Computed values

Ga3AlN4 (Pm) (-2% biaxial strain in the (001) plane) was studied in SevenNet-l3i5 (machine-learned potential), where its strain energy equals 10.27 meV atom⁻¹ and its mean in-plane stress σ_∥ (positive = tensile) equals -7.326 GPa.

Within PET-OMat-S (machine-learned potential), monoclinic CHfN2Zr2 (C2, No. 5) (+1.2% uniaxial deformation along [010]) is found to have a strain energy of 1.844 meV atom⁻¹ and a stress along the uniaxial loading direction (positive for tension) of 4.038 GPa.

Within Stillinger-Weber (force field), hexagonal zinc sulfide ZnS (P63mc, No. 186) ((0001) plane strained biaxially by +1.6%, remaining dimensions unchanged) is found to have a strain energy of 5.122 meV atom⁻¹ and a mean in-plane stress σ_∥ (positive = tensile) of 2.446 GPa.

Within r2SCAN, orthorhombic strontium hafnium titanium oxide Sr2HfTiO6 (Pmm2, No. 25) (biaxially strained by -1.5% in the (010) plane) is found to have a strain energy of 6.828 meV atom⁻¹ and a mean in-plane stress σ_∥ (positive = tensile) of -5.576 GPa.

Within SevenNet-0 (machine-learned potential), monoclinic P2W (biaxially strained by +0.5% in the (010) plane) is found to have a strain energy of 0.544 meV atom⁻¹ and a mean in-plane stress σ_∥ (positive = tensile) of 1.096 GPa.

Within PBEsol, M'-YTaO4 (P2/c) (-1.5% biaxial strain in the (001) plane) is found to have a strain energy of 5.316 meV atom⁻¹ and a mean in-plane stress σ_∥ (positive = tensile) of -4.511 GPa.

Within SevenNet-l3i5 (machine-learned potential), cubic intermetallic ErZnPb (F-43m, No. 216) (biaxially strained by +3% in the (001) plane) (remark: not the ground state) is found to have a strain energy of 13.80 meV atom⁻¹ and a mean in-plane stress σ_∥ (positive = tensile) of 2.821 GPa.

Within rigid-ion Morse (force field), orthorhombic GeO6Si2 (C222, No. 21) ((001) plane strained biaxially by +2.25%, remaining dimensions unchanged) is found to have a strain energy of 12.27 meV atom⁻¹ and a mean in-plane stress σ_∥ (positive = tensile) of 5.657 GPa.

orthorhombic ordered Hf0.5Ti0.5Ge (Pmma, No. 51) (biaxially strained by +2.4% in the (001) plane) was studied in MACE-MPA-0 (machine-learned potential) (remark: doubtful), where its strain energy equals 14.98 meV atom⁻¹ and its mean in-plane stress σ_∥ (positive = tensile) equals 5.172 GPa.

V6CN5 (P2/m) (+1% biaxial strain in the (001) plane) was studied in GFN1-xTB (tight binding), where its strain energy equals 2.015 meV atom⁻¹ and its mean in-plane stress σ_∥ (positive = tensile) equals 2.766 GPa.

orthorhombic F3OV (Pnc2, No. 30) (biaxially strained by -1.5% in the (100) plane) was studied in PBE+D3(BJ), where its strain energy equals 1.359 meV atom⁻¹ and its mean in-plane stress σ_∥ (positive = tensile) equals -0.402 GPa.

Within PBE, rhombohedral nickel lead sulfide Ni3Pb2S2 (R-3m, No. 166) (biaxially strained by -1.5% in the (0001) plane) is found to have a strain energy of 2.656 meV atom⁻¹ and a mean in-plane stress σ_∥ (positive = tensile) of -1.452 GPa.

Within LDA, monoclinic Mo4SSe6Te (Pm, No. 6) (+4.5% uniaxial deformation along [010]) is found to have a strain energy of 19.56 meV atom⁻¹ and a stress along the uniaxial loading direction (positive for tension) of 6.647 GPa.

Within MACE-MPA-0 (machine-learned potential), monoclinic Ge3N8Si2Sn (Pm, No. 6) (-0.75% uniaxial deformation along [100]) is found to have a strain energy of 0.323 meV atom⁻¹ and a stress along the uniaxial loading direction (positive for tension) of -1.035 GPa.

orthorhombic ordered Ge0.8Si0.2 (Imma, No. 74) ((010) plane strained biaxially by -2.25%, remaining dimensions unchanged) was studied in PBE (remark: doubtful: it includes the strain energy of another functional's geometry), where its strain energy equals 33.21 meV atom⁻¹.

perovskite-type NbO3Rb (Amm2, No. 38) (+2.4% uniaxial deformation along [001], cell otherwise fixed) was studied in rev-vdW-DF2, where its strain energy equals 3.387 meV atom⁻¹ and its stress along the uniaxial loading direction (positive for tension) equals 3.062 GPa.

Within MACE-MPA-0 (machine-learned potential), tetragonal yttrium scandium aluminum nitride YSc4AlN6 (P4mm, No. 99) (biaxially strained by +1% in the (001) plane) is found to have a strain energy of 2.397 meV atom⁻¹ and a mean in-plane stress σ_∥ (positive = tensile) of 3.251 GPa.

monoclinic ordered Na0.5Li0.5Pd3 (C2/m, No. 12) (biaxially strained by -2% in the (001) plane) was studied in PET-OMat-S (machine-learned potential), where its strain energy equals 5.205 meV atom⁻¹ and its mean in-plane stress σ_∥ (positive = tensile) equals -2.676 GPa.

rhombohedral zinc indium aluminum oxide Zn3InAlO6 (R3m, No. 160) (biaxially strained by -1% in the (0001) plane) was studied in PET-OMat-S (machine-learned potential), where its strain energy equals 1.831 meV atom⁻¹ and its mean in-plane stress σ_∥ (positive = tensile) equals -2.518 GPa.

Within r2SCAN+rVV10, hexagonal BN (P-6m2, No. 187) ((0001) plane strained biaxially by +3%, remaining dimensions unchanged) is found to have a strain energy of 51.31 meV atom⁻¹ and a mean in-plane stress σ_∥ (positive = tensile) of 29.69 GPa.

Within Vashishta (force field), high quartz (O2Si) (+2% uniaxial deformation along [11-20], cell otherwise fixed) is found to have a strain energy of 1.408 meV atom⁻¹ and a stress along the uniaxial loading direction (positive for tension) of 1.647 GPa.

Within PET-OMAD-S (machine-learned potential), monoclinic CHf3N2 (P2/m, No. 10) ((100) plane strained biaxially by +3%, remaining dimensions unchanged) is found to have a strain energy of 36.17 meV atom⁻¹ and a mean in-plane stress σ_∥ (positive = tensile) of 15.63 GPa.

Within revPBE+D3(BJ), tetragonal CaF2Na2O (P4/mmm, No. 123) (+1% uniaxial deformation along [001]) is found to have a strain energy of 0.719 meV atom⁻¹ and a stress along the uniaxial loading direction (positive for tension) of 1.328 GPa.

open-framework Si (Si24) (Cmcm) (-2.25% biaxial strain in the (001) plane, other dimensions held) was studied in PET-OMat-S (machine-learned potential), where its strain energy equals 14.62 meV atom⁻¹ and its mean in-plane stress σ_∥ (positive = tensile) equals -4.936 GPa.